Calculations on a Mg<sub>Si</sub>-Si<sub>C</sub> pair in 4H-SiC (4H polytype, charge state -1, C_3v symmetry) with r²SCAN yield an average distance between the defect Mg atom and 3 neighboring C atoms of 2.032 Å and a total magnetic moment (spin contribution) of 1 μ_B.